First-principles data

Q: What does PBEsol+SOC give for ordered Ba0.75Sr0.25S0.25Se0.75 (space group Pmmm, No. 47) (remark: doubtful: it includes the strain energy of another functional's geometry)?
A: The mixing enthalpy with respect to Pmmm Ba4SSe3 and Pmmm Sr4SSe3 is 8.574 meV atom⁻¹.